DFT results

r²SCAN+rVV10 predicts that the band of the torsion of CH3 bonded to C (mixed with the torsion of CH3 bonded to N; one mode per cell) at the reacting site after the step Hf(NEtMe)4 → Hf(NEtMe)3* + NEtMe* on clean (0001) surface of the β polymorph of Si<sub>3</sub>N<sub>4</sub> (1.5 nm² cell) (remark: the product may have lower forms; less sure, as it couples to atoms that were held) has a fraction of the band's vibrational character from the assigned motion of 35 %. HSE06 gives rhenium substituting for silicon in low quartz (SiO<sub>2</sub>) a zero-phonon line (ZPL) for electron capture at q = +1 of 3.96 eV, a reorganisation energy λ for electron capture by a centre of charge +1 of 1.36 eV, an average phonon energy for electron capture in charge state +1 of 93 meV, a classical ΔE<sub>b</sub> for nonradiative electron capture at charge +1 of 1.23 eV, a luminescence peak if a centre of charge +1 captures an electron radiatively of 2.59 eV and a photoluminescence linewidth at 300 K for recombination of a conduction-band electron with the defect in charge state +1 of 0.86 eV.